Calculated properties

| Formula | Space group | Case | Method | Result |
|---|---|---|---|---|
| BaYCu2Si2 | P-3m1 | using the BaYCu2Ge2 cell parameters | r2SCAN meta-GGA | DOS near EF (about ±0.2 eV) 0.439 states/eV per atom |
| Hf5Mn4Fe | P4/mmm | - | DFT (PBEsol) | DOS near EF (about ±0.2 eV) 1.045 states/eV per atom; spin polarisation near the Fermi level -54.46 %; largest single-site spin moment (m_max) 0.868 μB; M_orb for the most magnetic atomic species 0.002 μB; polycrystalline shear modulus in the Voigt-Reuss-Hill approximation 72.61 GPa; E_VRH 190.9 GPa |
| CaRh5 | P6/mmm | - | LDA (VWN) | DOS near EF (about ±0.2 eV) 1.484 states/eV per atom |
| Fe4Pd3Ni | I4/mmm | biaxial ε∥ = -1.6%, (001) plane | DFT (PBEsol) | DOS near EF (about ±0.2 eV) 0.632 states/eV per atom; spin polarisation near the Fermi level -46.55 %; largest single-site spin moment (m_max) 2.786 μB; ΔE vs. the undeformed cell 6.265 meV per atom; average in-plane stress (tensile positive) -4.847 GPa |
| IrPdGe | P4/nmm | +2% biaxial strain in the (100) plane | DFT (PBEsol) | DOS near EF (about ±0.2 eV) 0.692 states/eV per atom; average in-plane stress (tensile positive) 4.284 GPa |
| HfTa2VC3 | R3m | - | vdW-DF-C09 | DOS near EF (about ±0.2 eV) 0.632 states/eV per atom |
| RhGa2Al6 | P-62m | - | DFT (PBEsol) | DOS near EF (about ±0.2 eV) 0.270 states/eV per atom; polycrystalline shear modulus in the Voigt-Reuss-Hill approximation 43.10 GPa; E_VRH 111.7 GPa; C11 180.3 GPa; C12 55.33 GPa; C13 69.98 GPa |
| PtAg | R-3m | - | TPSS | DOS near EF (about ±0.2 eV) 0.695 states/eV per atom; average electron speed at the Fermi level 5.249 10⁵ m/s |
| ScCuGe | P6_3/mmc | - | r2SCAN-L | DOS near EF (about ±0.2 eV) 0.385 states/eV per atom |
| Ir2Pt7 | P-31m | - | HISS | DOS near EF (about ±0.2 eV) 1.157 states/eV per atom |
| HfTiNb2Si4 | Pmmm | - | HSE06 hybrid DFT | DOS near EF (about ±0.2 eV) 0.360 states/eV per atom |
| AgCo4Ni3 | P3m1 | - | r2SCAN meta-GGA | DOS near EF (about ±0.2 eV) 0.923 states/eV per atom; spin polarisation near the Fermi level -69.75 %; polycrystalline shear modulus in the Voigt-Reuss-Hill approximation 74.04 GPa; E_VRH 196.5 GPa; C11 321.0 GPa; C12 156.9 GPa |